We ran r2SCAN meta-GGA on an O vacancy near the interface of amorphous Al2O3 on amorphous InGa3Zn2O8 (5.1 Å into the amorphous Al2O3 from interface 2, total charge 0, reaction: the O vacancy + H2 → 2 H on its cations) (remark: one path at one site in one model; the reactants have a lower arrangement; not checked against measurements) and found that its barrier for the forward reaction is 0.79 eV and its E_FS − E_IS is -0.91 eV.

We ran r2SCAN+rVV10 on an N dangling bond (backed by three Ga) near the interface of Si3N4 on the polar faces of GaN (1.0 Å into the GaN from interface 2, the N face, (000-1), of GaN against Si3N4, total charge 0, reaction: among the atoms of N• + H2, a step that breaks N-Si and forms N-H and Si-N) (remark: one path at one site in one model; a more direct path may be much lower; not checked against measurements) and found that its barrier for the forward reaction is 1.09 eV.

We ran HSE06 hybrid DFT on regular Zn-O bond near the a-SiO2/a-InGaZnO4 interface (0.6 Å into the amorphous SiO2 from interface 1, total charge 0, reaction: among the atoms of Zn-O + NH3, a step that breaks In-O, In-O, Zn-O, Zn-O, Zn-O, Si-N and N-H and forms In-O, Zn-N, Zn-O, Zn-N and O-H) (remark: one path at one site in one model; a more direct path may be much lower; may include a change elsewhere in the stack; not checked against measurements) and found that its barrier for the forward reaction is 4.21 eV and its activation energy for the reverse reaction, E_a,r is 1.78 eV.

We ran r2SCAN+rVV10 on a Si dangling bond (backed by two Si and one O) near the interface of Al-doped HfO2/SiO2 on Si(001) (0.5 Å into the Si from interface 1, the upper (001) face of Si against SiO2, total charge 0, reaction: Si• + H2 → Si-H + H) (remark: one path at one site in one model; the same calculation in HSE06 missed its lab check) and found that its barrier for the forward reaction is 0.88 eV.

We ran LC-ωPBE on a Si dangling bond backed by two O and one Si near the SiO2/Si(110) interface (1.4 Å into the amorphous SiO2 from interface 1, total charge 0, reaction: Si• + H2O → Si-OH + H) (remark: one path at one site in one model; the released atom ends up bonded, not free; an end point may not be fully relaxed; more than one step, with one saddle converged; the path dips below its start; not checked against measurements) and found that its barrier for the forward reaction is 0.63 eV.

When near-interface V_O for SiO2 on the polar c-plane faces of 4H-SiC (0.4 Å into the amorphous SiO2 from interface 2, the C face, (000-1), of 4H-SiC against SiO2, total charge +1, reaction: among the atoms of Si-H-C, a step that breaks C-H and forms C-Si and O-H) is calculated with HISS (remark: one path at one site in one model; a more direct path may be much lower; not checked against measurements), the barrier for the forward reaction is 1.98 eV.

When near-interface Si dangling bond (back bonds: 2 N, 1 O) in Si4O5N2 on Si(001) (1.9 Å into the amorphous Si4O5N2 from interface 1, total charge 0, reaction: Si-H + H2O → Si-OH + H2) is calculated with HISS (remark: one path at one site in one model; not checked against measurements), the barrier for the forward reaction is 2.04 eV, the activation energy for the reverse reaction, E_a,r is 2.62 eV and the E_FS − E_IS is -0.58 eV.

We ran HSE06 hybrid DFT on a regular Si-O bond near the interface of orthorhombic Hf0.5Zr0.5O2(100) on amorphous SiO2 (0.6 Å into the amorphous SiO2 from interface 1, total charge 0, reaction: among the atoms of Si-O + H2O, a step that breaks Hf-O, Hf-O and O-H and forms Hf-O and O-H) (remark: one path at one site in one model; a more direct path may be much lower; not checked against measurements) and found that its barrier for the forward reaction is 1.87 eV and its activation energy for the reverse reaction, E_a,r is 0.40 eV.